Compound, Symmetry, System, Theory, Remark, Result
substrate-free 1L-MoSi2N4 with one adsorbed N atom, -, -, DFT-HSE06, not checked against measurements, binding energy of the free neutral atom to the sheet (positive if bound) -0.01 eV
"MoO2Br2* → MoO2Br* + Br* on I-precovered, Si-terminated Mo3Si(110) (5.9 I/nm²)", -, 1.35 nm² surface supercell, r²SCAN+rVV10//rev-vdW-DF2, "the same calculation in rev-vdW-DF2 missed its lab check on clean surfaces' barriers; the layer rearranges into a higher form than its reference, and a lower one may exist; the barrier may be far too high, as the path may not begin at the reactant's lowest pose; only an estimate, as no saddle converged", forward activation barrier from the adsorbed reactant 0.48 eV
gas-phase abstraction pathway from RhCl3 + GeH3 to RhCl2 + GeH3Cl, -, -, ωB97X-D3(BJ), a ground state's spin is unsure, "reaction entropy ΔS_r (298 K, 1 bar) -8.6 J/(mol K); change in zero-point energy on reaction 7.9 kJ/mol"
first intermediate in the aqueous cleavage of the Ge-S bond of Ge(OH)3-SGeH3 (a cluster model of sulfur-passivated germanium) by HF, -, "3 further explicit waters, etchant at 1 mol/L, associative path; at this point: adduct", B3LYP-D4/C-PCM, -, length of the Ge–S bond to the leaving group 2.238 Å; new Ge–F bond length 1.897 Å; angle of the new bond relative to the bond to the leaving group 94 degrees
"adsorbed CH2CC → adsorbed CHCC + adsorbed H on η2-CuAl(001) with Al/Cu termination, lattice axes labelled so that b < c < a", -, -, rev-vdW-DF2, not checked against measurements, ΔE_rxn (species adsorbed separately) 0.56 eV
a-Ga2O3, -, "Ga atom (neighbours O at 1.83, 1.87, 1.87 and 1.88 Å; nearest metal Ga at 2.97 Å; 4.08 Å from the defect) at an O vacancy with one H 3.4 Å away (charge 0; as H on metal; the missing O was bonded to 3 Ga; the metals nearest to the vacant site are Ga at 2.2 Å, Ga at 2.4 Å, Ga at 2.6 Å, Ga at 3.1 Å and Ga at 3.3 Å)", HSE06 on r²SCAN geometries, a learned potential made the glass; this form is never the stable one in HSE06, s-projected atomic spin population (PAW sphere) 0.002 electrons; p spin population ρ_p inside the atom's PAW sphere 0.003 electrons; net spin of d character in the atom's projector augmented-wave sphere 0.001 electrons
"SiO2 (amorphous, Si-CH3 coverage 4.1 nm⁻²)", -, "C atom (in a molecule with no bond to the surface; bonded to O and Co; one of 6 alike) of intact adsorbed dicobalt hexacarbonyl tert-butylacetylene, surface concentration Γ = 0.69 nm⁻²", r²SCAN ΔSCF on r²SCAN+rVV10 geometries, "not checked against measurements; one small patch, and a learned potential made the glass; less sure, as electrons probably drifted into a level that the hole pulls down", "core-level C 1s binding-energy shift (relative to C bonded to O and Co in gaseous CCTBA, a mean over 6 such atoms) -0.92 eV; final-state (screening) part of the C 1s shift (relative to C bonded to O and Co in gaseous CCTBA, a mean over 6 such atoms) -0.53 eV"
amorphous oxide with a metal composition of In:Ga:Zn = 3:2:1, -, "In atom (bonded to 6 O at 2.10 to 2.52 Å), pristine, quenched model 7", LAK on r²SCAN geometries, "such values missed their lab check, which had only other elements; a learned potential made the glass; the sign means little, as η is near 1", nuclear quadrupole interaction constant C_Q(¹¹⁵In) -198 MHz
"freestanding HfO2 membrane with (101) faces and 8 cation layers, derived from the polar oIII polymorph (Pca2_1)", -, "c-axis polarization, substitution of 2 F for one O on both sides of the slab (3 per side, cell area 36 Å²)", LDA on r²SCAN+rVV10 geometries, not checked against measurements; includes the effect of the field from its faces' net charge; it may have no barrier to the lower form; only metastable, "surface excess energy per unit area, averaged over the top and bottom surfaces and referenced to the crystal and free HF and H2O at 0 K -0.805 J m-2; relative energy ΔE with the bulk m-phase (P21/c) and isolated HF and H2O at 0 K as reference states -179.9 meV per cation"
"Sr and Zr co-doped wurtzite AlN (4.17% and 4.17% of cation sites, respectively)", -, "fully relaxed, one Al44Sr2Zr2N48 SQS, uniform switching through the layered hexagonal (P6_3/mmc) structure", r²SCAN+rVV10, not checked against measurements, "polarization switching barrier 239.5 meV per formula unit; ΔE between final and initial polarization states, E_final − E_initial, with dopants kept on their original sites 12.9 meV per formula unit; P_s = ΔP/2 along the c axis 128.0 μC/cm²"
Au, Fm-3m, Na impurity, RPBE on r²SCAN geometries, the same calculation in r2SCAN missed its lab check on differences between solutes, "equilibrium E_a for diffusion via vacancies, from the ground-state site 0.70 eV"
GaInZnO4, R3m, "W on the Ga site (W_Ga), ordered model, q = +3, n_def = 1×10²⁰ cm⁻³, without phonon-carrier scattering", r²SCAN + T-matrix and Boltzmann transport, "this method missed its lab check on dopants that give free carriers; the defect's scattering is probably a little low; the real, disordered material conducts heat much less well", average inverse phonon lifetime due to defects at 2 THz 32 ns⁻¹
amorphous oxide with a metal composition of In:Ga:Zn = 10:1:1, -, "O atom (bonded to 3 In and 1 Zn at 2.17 to 2.25 Å), pristine, quenched model 5", LAK on r²SCAN geometries, such values missed their lab check; a learned potential made the glass, ¹⁷O quadrupolar coupling constant C_Q 3.51 MHz
single interstitial Mo atom in a-CaMgSi2O6, -, E_F = E_g/2 above the VBM, DD-PBE0 on r²SCAN geometries, not checked against measurements; a learned potential made the glass; a higher charge may be more stable, lowest-energy charge state 3 e
4H-SiC(0001) with all other sites capped by H, -, "reaction PH3(g) → PH2* + H* (dissociative adsorption) at two neighbouring top atoms (bare Si and bare Si), surface cell area 0.98 nm²", RPBE//r²SCAN+rVV10, r2SCAN+rVV10 missed its lab check on barriers; a spin crossing wasn't calculated; its electronic state is in doubt, E_TS − E(separated reactants) -0.39 eV
gaseous Hf(vinyl)(OMe)3, -, name: trimethoxo(vinyl)hafnium, binary-encounter-Bethe (BEB) theory on G0W0 levels//ωB97X-D3(BJ), not checked against measurements, electron-impact TICS at 70 eV 24.8 Å²; electron-impact TICS at 100 eV 24.4 Å²; electron-impact TICS at 200 eV 19.7 Å²; electron-impact TICS at 500 eV 11.7 Å²; electron-impact TICS at 1000 eV 7.16 Å²